First-principles data

WZ GaAs, Pb replacing Ga (PbGa), substituted fraction x = 1/24; PBEsol; a-axis length: 4.018 angstrom; cell parameter along the c axis: 6.608 angstrom; ⟨dNN⟩ (dopant site, 4-fold coordination): 2.715 angstrom; ΔV/V (per-atom volumes): 2.142 %
tetragonal Sr₂TiTaO₆ [I4/m, no. 87], Nb replacing Ta (NbTa), substituted fraction x = 1/4; PBEsol; a-axis length: 5.586 angstrom; cell parameter along the c axis: 7.949 angstrom; ⟨dNN⟩ (dopant site, 6-fold coordination): 2.005 angstrom; ΔV/V (per-atom volumes): -0.091 %
HfSnS4 [P3m1]; r²SCAN+D3(BJ); a-axis length: 3.640 angstrom; cell parameter along the c axis: 11.89 angstrom
cubic Mg₃Bi [Pm3̄m, no. 221]; PBEsol; a-axis length: 4.563 angstrom
rutile SnO₂; PBEsol; a-axis length: 4.771 angstrom; cell parameter along the c axis: 3.213 angstrom; vs experimental value: a = 4.73, c = 3.18 Å (cassiterite)
GaSe, 2D slab; r2SCAN; a-axis length: 3.768 angstrom; separation of the outermost nuclei along the surface normal: 4.754 angstrom
tetragonal Fe₂Co₃Ni₃ [P4̄m2, no. 115]; PBEsol; a-axis length: 3.507 angstrom; cell parameter along the c axis: 6.881 angstrom
rhombohedral CrVO₃ [R32, no. 155], Pt replacing Cr (Pt_Cr), substituted fraction x = 1/8; PBE; a-axis length: 4.942 angstrom; cell parameter along the c axis: 14.19 angstrom; ⟨dNN⟩ (dopant site, 6-fold coordination): 2.157 angstrom; ΔV/V (per-atom volumes): 1.726 %